First-principles data

Calculations on chlorogermane (GeH₃Cl) [Cmc2₁, No. 36] with r2SCAN+rVV10 yield a cell volume per atom of 15.6 Å^3/atom. With r2SCAN+U, we obtain for MgV₂O₂(PO₄)₂ [C2/m, No. 12] a cell volume per atom of 11.7 Å^3/atom.